monoclinic K₂PbCl₄F₂ (C2/m, #12) / r2SCAN+rVV10 / energy above hull (E_hull) 25 meV per atom / cohesive energy (E_coh) 3.26 eV per atom / theoretical density 3.54 g/cm³ / formation energy with SOC -1.902 eV per atom